First-principles data

We ran PET-OMAD-S+D3(BJ) (machine-learned potential) on gamma-gallium(II) selenide (+1.2% biaxial strain in the (0001) plane) (remark: without LO-TO splitting) and found that its highest optical phonon frequency at Γ is 302 cm-1. Experimentally, unstrained GaSe (γ, R3m) has a highest zone-centre phonon of 307.4 cm⁻¹ (single crystal, 298 K, A1 mode, Raman scattering).
When orthorhombic ordered Sn0.25Si0.75O2 [Cmmm] (+2% biaxial strain in the (001) plane, other dimensions held) is calculated with rigid-ion Morse (force field), the strain energy E_s is 12.72 meV per atom and the mean in-plane normal stress in the tension-positive convention is 10.34 GPa.